{"compound": "ZnEt2 adsorbed on TiN(111), with a full layer of F in the places of the next N", "system": "coverage 1.08 per nm², intact", "method": "r2SCAN+rVV10", "remark": "an idealized termination", "min. nonbonded d(Zn···F), Zn in adsorbate, F in surface [Å]": 2.91}